Simulation summary

| Crystal | Case | Theory | Remark | Initial-state Ga 1s binding-energy shift (relative to its element's mean in the defect-free film) [eV] | Initial-state Ga 1s binding-energy shift (relative to the same atom without the defect) [eV] |
|---|---|---|---|---|---|
| a-InGaZnO$_4$ | Ga atom (bonded to 4 O; 3.86 Å from the defect) at interstitial H (charge -1; as H on metal; nearest metals Zn at 1.6 Å, Zn at 1.7 Å, Zn at 3.0 Å, Ga at 3.1 Å and Zn at 3.2 Å) | r²SCAN | not checked against measurements; a learned potential made the glass; usually not the lowest form at this charge; without the cell's charged background, about 0.2 eV higher per unit of positive charge; with the core hole its sign may differ | 0.16 | 0.01 |